First-principles data

| Compound | Case | Theory | Remark | ΔE of the deepest bound state found vs. the separated reactants [eV] | Reaction energy from the strongest-bound state located to the separated products [eV] |
|---|---|---|---|---|---|
| fluorine-passivated α-Al2O3(0001) with 10.2 fluorine atoms per nm² | ligand transfer F* + SiCl(CH3)3 → Cl* + SiF(CH3)3, which hands Cl to a top Al atom (originally bonded to 2 O and 2 F), 1.37 nm^2 surface supercell | ωB97M-V//r2SCAN+rVV10 | not checked against measurements; the starting site has a lower form | -1.41 | 1.21 |